Calculated properties

Q: What does r²SCAN+rVV10 give for monoclinic (P21/c) Hf0.5Zr0.5O2 where La and Ga occupy 6.25% and 6.25% of the cation sites and compensating vacancies occupy 3.12% of the O sites (unstressed, disorder represented by a single Hf14Zr14La2Ga2O62 quasirandom cell)?
A: The calculated density is 7.714 g cm⁻³ and the effective polar vibrational mode frequency is 304 1/cm.

Q: What does r²SCAN with HSE06 band edges give for interstitial Ni (Ni_i) in c-boron nitride (remark: a lower state may be missing)?
A: The highest stable charge state is 2 e.

Q: What does LAK on r²SCAN geometries give for a Zn atom (bonded to 4 O; 3.31 Å from the defect) at interstitial H (charge +1; as a hydroxyl; nearest metals Zn at 2.3 Å, Ga at 2.4 Å, Zn at 2.7 Å, In at 2.8 Å and Ga at 2.9 Å) in amorphous oxide with a metal composition of In:Ga:Zn = 3:1:2 (remark: such values missed their lab check; a learned potential made the glass; the sign means little, as η is near 1)?
A: The ⁶⁷Zn quadrupole coupling constant (C_Q) is -22.2 MHz.

Task: estimate the LAK on r²SCAN geometries result for an O atom (bonded to 1 Ga and 3 Zn; 3.28 Å from the defect) at an O vacancy (charge 0; the missing O was bonded to 1 In and 3 Zn; nearest metals Zn at 1.5 Å, Zn at 1.7 Å, Zn at 1.8 Å, In at 2.3 Å and Zn at 3.3 Å) in amorphous oxide with a metal composition of In:Ga:Zn = 1:1:4 (remark: such values missed their lab check; a learned potential made the glass).
Answer: NQCC C_Q for ¹⁷O -2.80 MHz

Q: What does transition-state theory on HSE06-D3(BJ)//r²SCAN+rVV10 give for the reaction O-H* + HfCp2Me2 → O-Hf(C5H5)2Me* + CH4 (HfCp2Me2 = bis(cyclopentadienyl)dimethylhafnium) on β-Si3N4(0001) surface terminated with 6.0 OH nm⁻² and 6.0 NH nm⁻² (1.50 nm² periodic slab, gas held at 10 Pa) (remark: r2SCAN+rVV10 missed its lab check on sticking probabilities; the slab has a lower form)?
A: The log10 of the net turnover frequency in s⁻¹ at 150 °C, neglecting competing reactions is 1.9, the log10 of the net turnover frequency in s⁻¹ at 250 °C, neglecting competing reactions is 1.2, the log10 of the net turnover frequency in s⁻¹ at 350 °C, neglecting competing reactions is 0.7 and the log10 of the net turnover frequency in s⁻¹ at 450 °C, neglecting competing reactions is 0.4.

Q: What does DFT (r2SCAN) give for Zn on Ti's site in TiC in Fm-3m (remark: not checked against measurements)?
A: The Zn impurity formation energy, referenced to bulk Zn and bulk Ti is 6.42 eV.

Q: What does r²SCAN on HSE06 geometries give for interstitial Si in 4H-SiC in P63mc (4H polytype, charge +3, spin 1/2, about C3v symmetry, nucleus: C with 4 Si at 1.81 to 1.90 Å, 3.64 Å from the atom with the most spin, mean of 3 alike) (remark: this charge is never the stable one; in a test radical the isotropic part was over 25% off the all-electron value)?
A: The isotropic HFCC for ¹³C is 4.32 MHz and the anisotropic ¹³C HFC A_aniso (A∥ = A_iso + 2A_aniso) is 0.45 MHz.

Q: What does B2GP-PLYP-D3(BJ)//ωB97X-D3(BJ) give for the GeF3⁺ + I + 2e⁻ channel in electron ionization of gaseous GeF3I (remark: not checked against measurements)?
A: The thermochemical threshold at 0 K is 12.85 eV.

Task: estimate the r²SCAN+rVV10 result for a ferroelectric o-phase (Pca21) Hf0.5Zr0.5O2 (001) layer between two grounded W (110) contacts (8 cation planes thick, ordered alloy, bcc W strained to fit the film, abrupt single-domain model, polarization counted from cubic fluorite, with 1/2 O removed for each outermost cation at its top interface, polarized away from the top interface, planes counted from the interface that the polarization points away from) (remark: not checked against measurements).
Answer: average cation charge from Bader analysis in cation layer 7 2.66 e and average cation charge from Bader analysis in cation layer 8 2.28 e

Task: estimate the r²SCAN+rVV10 result for polar orthorhombic (Pca21) ZrO2 with Si on 6.25% of the cation sites (epitaxially strained to the (001) plane of the polar phase at +3% biaxial strain, in its own lowest-energy orientation, single Zr30Si2O64 SQS) (remark: not checked against measurements; the best-oriented polar phase is strongly distorted).
Answer: computed energy gap (counting any defect levels) 4.42 eV

Task: estimate the PBEsol on r²SCAN+rVV10 geometries result for a free-standing (001) film of 6 cation layers cut from polar orthorhombic (Pca21) HfO2 (polar axis c, with 2 H2O taken up on each face and 1 × (H⁺ taken off on the positive face and H⁺ added on the negative face) per 26 Å² cell) (remark: not checked against measurements; sensitive to the arrangement of H).
Answer: vacuum level offset ΔE_vac (positive polar face minus negative polar face) 0.69 eV

Task: estimate the B2GP-PLYP-D3(BJ)//ωB97X-D3(BJ) result for the gas-phase dissociation Ga(NHMe) → Ga + NHMe (remark: not checked against measurements).
Answer: bond dissociation energy at 0 K 3.39 eV

Task: estimate the DFT (PBEsol) result for the step along [010] on the Al-terminated (100) surface of NiAl (nickel monoaluminide) in Pm-3m (unreconstructed single-layer step, vicinal (501) surface, terrace width 14.3 Å, most stable edge termination in PBEsol at mid-range chemical potentials, lowest-coordinated atom 8-fold Al, deficit of 0.5 Al atoms per period relative to bulk plus terraces, averaged over the 9-fold coordinated Al atoms (cutoff 2.98 Å)).
Answer: z − z_bulk (z along the outward normal of the vicinal surface) -0.04 Å and average relative bond-length change Δd/d_bulk -1.0 %

Task: estimate the DFT (PBEsol) result for an ordered alloy with Sb on 1 of 8 N sites in AlN in P63mc (wurtzite structure, neutral Al8N7Sb cell of symmetry P3m1).
Answer: mean a-axis lattice parameter in terms of the host cell 3.266 Å and c_avg (host-cell basis) 5.242 Å

Task: estimate the DFT (r2SCAN) result for the complex formed by a P dopant on a N site and a B dopant on a Ga site (P_N–B_Ga) in alpha-gallium mononitride (charge state 0).
Answer: 3-atom average of the N net atomic charge (Bader) at 2.1 Å from the defect center -1.73 e, 3-atom average of the Ga net atomic charge (Bader) at 2.8 Å from the defect center 1.43 e, net Bader charge of one gallium atom located 3.0 Å from the centre of the defect 1.61 e, net Bader charge of one nitrogen atom located 3.2 Å from the centre of the defect -1.61 e, 4-atom average of the Ga net atomic charge (Bader) at 3.2 Å from the defect center 1.60 e and 2-atom average of the Ga net atomic charge (Bader) at 3.6 Å from the defect center 1.61 e

Q: What does rev-vdW-DF2 give for Mn on W's site in free-standing monolayer 2H-WSe2?
A: The stable charge state at midgap Fermi level is 0.00 e.

Task: estimate the DFT (PBEsol) result for Y2Ni2Ga in Immm (r2SCAN structure, axes a < b < c).
Answer: ρλ along the a axis at constant λ 10.7 ×10⁻¹⁶ Ω m², product of bulk resistivity and electron mean free path for current along b, with constant mean free path 24.1 ×10⁻¹⁶ Ω m², resistivity–mean free path product for transport along c, constant-λ approximation 13.4 ×10⁻¹⁶ Ω m² and ρ·λ (constant-MFP model, with ρ taken as 3/Tr σ) 14.3 ×10⁻¹⁶ Ω m²

Task: estimate the r²SCAN-D4/SMD//B3LYP-D4 result for water-induced Si–O bond rupture facilitated by aqueous H3PO4 in the organosilicate low-k model compound Si(CH3)(OH)2-OSiH3 (with 3 extra explicit water molecules and 1 M etchant, via an associative route) (remark: this method missed its lab check; the change with temperature is unreliable).
Answer: log10 of the Eyring rate constant per bond (s⁻¹) at 80 °C and 1 M etchant -1.8 and log10 of the Eyring rate constant per bond (s⁻¹) at 160 °C and 1 M etchant -0.8

Task: estimate the optB88-vdW//rev-vdW-DF2 result for Rh(CH2CHCH)(CO)2* dissociation into Rh(CO)2* and CH2CHCH* on O-precovered Rh(111) (9.9 O/nm²) (periodic surface cell of 1.01 square nanometres) (remark: the same calculation in rev-vdW-DF2 missed its lab check on clean surfaces' barriers; the layer rearranges into a higher form than its reference, and a lower one may exist; the search may have missed a lower arrangement of the layer; it binds differently on the clean surface; the clean surface's value is doubtful).
Answer: coverage-induced shift of the transition-state energy from its clean-surface value, both relative to the gas phase 3.16 eV

Q: What does DFT (PBEsol) give for Be-doped monoclinic ZrO2 (P21/c) with Be on 9.38% of cation sites and charge-compensating vacancies on 4.69% of O sites (unstressed, disorder represented by a single Zr29Be3O61 quasirandom cell) (remark: not checked against measurements)?
A: The smallest of the three pseudocubic lattice parameters is 5.132 Å, the intermediate pseudocubic lattice parameter is 5.178 Å and the long-axis lattice parameter of the pseudocubic cell is 5.305 Å.

Q: What does ωB97M-V//r²SCAN+rVV10 with a CCSD(T) cluster correction give for the reaction SiH2(g) + H* → SiH3* (insertion in a surface bond) at a surface Si atom on H-terminated Si(001)-(2×1) under −3.0% in-plane strain (2.22 nm² simulation cell) (remark: not checked against measurements; a structure isn't fully relaxed)?
A: The E_ads before reaction (negative = bound) is -0.90 eV and the energy of reaction, from isolated reactants to product is -2.74 eV.

Task: estimate the ωB97X-D3(BJ) result for the gas-phase reaction SiCl(CH3)3 + B(OH)(OSiH3)2 → Si(CH3)3(OB(OSiH3)2) + HCl (second reactant: a molecular model of boron's hydroxyl; surface modeled: silica).
Answer: d(Si–O) of the new bond in the first product 1.68 Å, Mayer's bond order for the new silicon-oxygen bond in the first-listed product 1.01, Hirshfeld (stockholder) charge on the silicon atom at the site of reaction in the first product 0.46 e, H-Cl distance (new bond, second product) 1.28 Å and Mayer's bond order for the new hydrogen-chlorine bond in the second-listed product 0.99

Task: estimate the r²SCAN-D4//ωB97X-D3(BJ) result for the gas-phase dissociative ionization e⁻ + WCl2Br3 → WCl2Br2 + Br⁺ + 2 e⁻ (remark: not checked against measurements).
Answer: thermochemical threshold at 0 K 14.06 eV

Task: estimate the DFT (r2SCAN) result for an H atom (of a hydroxyl; nearest O at 0.972 and 2.04 Å; its O has Ga at 1.88 Å (which has 5 O), In at 2.42 Å (5 O)) at interstitial H (charge -1; as a hydroxyl; nearest metals Ga at 2.4 Å, In at 2.8 Å, In at 2.9 Å, In at 3.1 Å and Ga at 3.1 Å) in amorphous In-Ga-Zn oxide (In:Ga:Zn = 3:2:1) (remark: such values missed their lab check, which had only other elements; a learned potential made the glass; metals trap two of the electrons, and in HSE06 such forms are almost never as stable as charge +1; includes a lasting rearrangement of the glass).
Answer: C_Q(²H) 0.277 MHz and asymmetry parameter of the nuclear quadrupole interaction 0.04